W3TiS8 (space group P-6m2, No. 187)
functional: PBEsol+DMFT
largest persistent d-electron local moment in the paramagnet: 0.084 μB
maximum short-time (τ = 0) d-shell moment: 1.480 μB
mass enhancement m*/m: 1.065

LiAgSc2Se4 (space group I-4, No. 82)
functional: DFT-PBEsol
conduction-band effective mass: 1.06 m0

TaNb2Mo3 (space group P2/m)
functional: DFT-PBEsol
cell volume per atom: 16.3 Å^3/atom

Cs3TaO4 (space group I-42m, No. 121)
functional: DD-RSH-CAM
computed minimum direct energy gap: 6.713 eV

SiC (carborundum) (space group P3m1, No. 156), [11-20], [0001] shear strain component = +0.75%
functional: mBJ
median photon energy of the optical transitions: 8.424 eV

VCo4Ga3 (space group Cmmm), Cmmm order with 42% unlike pairs
functional: r2SCAN+rVV10
remark: doubtful: it includes the strain energy of another functional's geometry
energy relative to the I4/mmm ordering: 16.57 meV atom⁻¹

HgTiPt6 (space group P4/mmm, No. 123)
functional: DFT (LDA)
average DOS within approximately ±0.2 eV of the Fermi level: 0.769 states/eV per atom

C2HgN2Se2 (space group C2/m, No. 12), under 2 GPa
functional: HSE06+D3
cell volume per atom: 20.0 Å^3/atom

cinnabar-type mercury oxide, (10-10)-plane biaxial strain: -0.75%
functional: HSE06+D3
computed minimum direct energy gap: 2.777 eV
energy relative to the unstrained structure: 0.467 meV atom⁻¹
mean in-plane stress σ∥ (positive = tensile): -0.419 GPa

La9Ru2Sn3 (space group P-3m1, No. 164)
functional: PET-OMat-S (machine-learned potential)
elastic tensor component C44: 20.64 GPa
isotropic Poisson ratio (VRH): 0.274
polycrystalline longitudinal elastic wave velocity vl: 3.127 km/s
transverse wave speed cT in a polycrystalline solid: 1.745 km/s
elastic Debye temperature θD: 181.4 K

Nb5MoSi2 (space group P-4m2, No. 115)
functional: DFT-PBEsol
optical reflectance for 589 nm light: 56.17 %
589 nm refractive index: 3.749
imaginary part of the refractive index at 589 nm: 3.415
193 nm refractive index: 1.812
imaginary part of the refractive index at 193 nm: 2.455

CaBi2HfO6 (space group P-6m2)
functional: DFT-r2SCAN
cell volume per atom: 15.7 Å^3/atom

Y2CoNi4Si3 (space group P-4m2, No. 115), under 2 GPa
functional: DFT-PBEsol
unit cell dimension a: 3.876 angstrom
lattice constant c: 9.442 angstrom
volumetric mass density: 6.507 g/cm^3
average nearest-neighbor distance ⟨dNN⟩: 2.417 angstrom
shortest Si–neighbor distance in the first coordination shell: 2.272 angstrom
largest Si–ligand distance in the first coordination shell: 2.295 angstrom

Sn3C4 (space group C2/m)
functional: PET-OMAD-S (machine-learned potential)
cell volume per atom: 14.5 Å^3/atom

D019 WCo3 (space group P63/mmc), +2.4% biaxial strain in the (0001) plane, other dimensions held
functional: DFT-HSE06
net magnetic moment μ: 0.98 μ_B/atom

TiNbSn2S8 (space group P2/m)
functional: r2SCAN+D3(BJ)
volumetric mass density: 4.075 g/cm^3
average nearest-neighbor distance ⟨dNN⟩: 2.476 angstrom
unit cell dimension a: 5.771 angstrom
b-axis lattice constant: 7.076 angstrom
lattice constant c: 6.334 angstrom
β angle of the conventional unit cell: 90.04 °

Eu3Fe4Ge4 (space group Immm, No. 71)
functional: PBE+U
net magnetic moment μ: 1.01 μ_B/atom

Al3NAs2 (space group Imm2, No. 44)
functional: DFT-PBEsol
cell volume per atom: 17.8 Å^3/atom

FeCu2Al4 (space group I4/mmm, No. 139)
functional: OFR2
remark: doubtful: it includes the strain energy of another functional's geometry
relative total energy (R3m phase taken as zero): 2.38 meV atom⁻¹

Ba3Mn2O5 (space group Immm)
functional: DFT-PBEsol
average DOS within approximately ±0.2 eV of the Fermi level: 0.169 states/eV per atom
DOS spin polarization near EF: -2.13 %
highest spin moment of any atom: 2.832 μB

Ca2VO3 (space group Immm, No. 71)
functional: PBEsol+DMFT
largest persistent d-electron local moment in the paramagnet: 2.928 μB
maximum short-time (τ = 0) d-shell moment: 3.000 μB

GaAl5P5As (space group P3m1, No. 156), (0001)-plane biaxial strain: -1.2%
functional: vdW-DF3-opt1
computed energy gap: 1.11 eV

TiIrCuIn (space group F-43m), +0.8% biaxial strain in the (111) plane
functional: DFT-r2SCAN
cell volume per atom: 15.7 Å^3/atom

Tl2CdTiS4 (space group I-42m, No. 121)
functional: TM
direction-averaged hole mass mh (harmonic mean): 0.713 m0